DFT results

- bare Ru(0001) versus hydroxylated monoclinic ZrO2(-111), with 4.5 bridging OH per nm², initial uptake of bis(ethylcyclopentadienyl)ruthenium after the inhibitor butylphosphonic acid (100 Pa; a layer with a one-molecule gap in each cell wherever it stays), precursor at 10 Pa: transition-state theory on optB88-vdW//r2SCAN+rVV10 (no better than guessing on published processes) (remark: r2SCAN+rVV10 missed its lab check on sticking probabilities; first steps on ideal surfaces, not a film's selectivity; this approach missed its lab check on selectivity; uptake on Ru(0001) is rough; uptake on ZrO2 is rough) log10 of the relative uptake rate on Ru(0001) versus ZrO2 at 250 °C 5.4